compound	case	method	remark	result
Hf₂Si₂O₅N₂ glass	reaction Si-O + NH3 → Si-NH2 + H-O of one molecule with one Si-O bond, reacting bond Si–O, d = 1.61 Å, one site picked for a low TS, attacked Si: 3 O, 1 N neighbours, leaving O: 1 Si, 1 Hf neighbours at 166° to the bond	r²SCAN on r²SCAN+rVV10 geometries	barely checked against measurements; a learned potential made the glass; other bonds change too; probably about 0.2 eV too low, to judge by coupled cluster on molecules; the search is unsure in glasses with a metal; the highest of 2 saddles; the attacked bond doesn't fully break; a higher saddle may lie on the way	energy of the transition state with respect to the separated reactants (free molecule and glass) 0.85 eV
individual Mn adatom on Ta(110) at +3% (tensile) in-plane biaxial strain	-	r²SCAN+rVV10	not checked against measurements	E_d (hopping, easiest direction) 0.364 eV